Calculations on La2Pd4Ga3Al3 (P6/mmm) with PET-MAD-S 1.6 (machine-learned potential) yield an average volume per atom of 18.4 Å³/atom. With GGA-PBEsol, we obtain for TiMoSi4(110) (F222) (6.1 Å thick film) a surface formation energy of 2.61 J/m². Calculations on Sc4Au4Sn3Ge (P-43m) with AM05 (remark: doubtful: it includes the strain energy of another functional's geometry) yield an enthalpy of formation of -0.76 eV atom⁻¹. Calculations on a neutral germanium vacancy (V_Ge) (next to 4 Ge) in Ge2Si3 (C2/m) (30-site supercell) with r²SCAN yield a mean radial shift ⟨Δr⟩ of the defect's first neighbours (negative if inward) of -0.368 Å and a largest atomic shift in the host crystal of 0.392 Å. With GGA-PBEsol, we obtain for Zn6Te2S3Se (Pmm2) an average volume per atom of 22.4 Å³/atom. Calculations on Hf3MoW2C3N3 (P31m) with MACE-MPA-0 (machine-learned potential) yield an average volume per atom of 11.3 Å³/atom. Calculations on a scandium atom occupying a molybdenum lattice site (Sc_Mo) in WMoSTe3 (P3m1) (substituted fraction x = 1/4) with r²SCAN (remark: doubtful: it includes the strain energy of another functional's geometry) yield a substitutional energy of -0.28 eV. Calculations on Ga2AlSb3(100) (I-4m2) (4.4 Å thick film) with PBE+D4 yield an electron affinity χ of 3.94 eV. Calculations on CrB-type TaB with GGA-PBEsol yield an enthalpy of formation of -0.87 eV atom⁻¹. Calculations on a neutral indium vacancy (V_In) in InGaN2 (P-4m2) (32-site supercell) with GGA-PBE yield a total magnetic moment per cell of 3 Bohr magnetons and a maximum spin magnetic moment on a single atom of 0.478 Bohr magnetons. Calculations on neutral gallium on the aluminum site (Ga_Al) (site 2 of 6) in GaAl6As7 (Cm) (42-site supercell) with HSE06@PBE (remark: doubtful) yield a computed largest spacing between adjacent energy levels near the Fermi level of 1.899 eV. With r²SCAN, we obtain for TiMo2(001) (Fmmm) (13.1 Å thick film) a density of states within about 0.2 eV of the Fermi energy of 0.969 states/eV per atom. With GGA-PBE, we obtain for PbSn3O8 (Cmmm) (remark: doubtful: it includes the strain energy of another functional's geometry) an enthalpy of formation of -1.27 eV atom⁻¹. Calculations on a neutral Au interstitial in RbLaAu4O8 (I-4) (28-atom cell) with GGA-PBEsol (remark: doubtful: the moment doesn't fit the electron count, so bands are partly filled on this k-mesh) yield a total magnetic moment per cell of 0.770 Bohr magnetons and a maximum spin magnetic moment on a single atom of 0.097 Bohr magnetons. Calculations on Fe2Co3(001) (I4/mmm) (21.2 Å thick film) with GGA-PBE yield a work function Φ of 4.10 eV. With r²SCAN, we obtain for an arsenic atom occupying a germanium lattice site (As_Ge) (next to 1 Ge and 3 Sn) in SnGeSi (P3m1) (substituted fraction x = 1/8) a unit-cell parameter a of 4.177 Å, a unit-cell parameter c of 10.27 Å, a mean distance between the dopant and its 4 nearest neighbours of 2.626 Å and a ΔV_atom/V_atom of 0.418 %.